Computed values

tetragonal Ta5W4Mo in #123, ε_[110] = -3%, uniaxial | GGA-PBEsol | average DOS within approximately ±0.2 eV of the Fermi level 0.628 states/eV per atom | uniaxial tensile stress (negative in compression) -8.208 GPa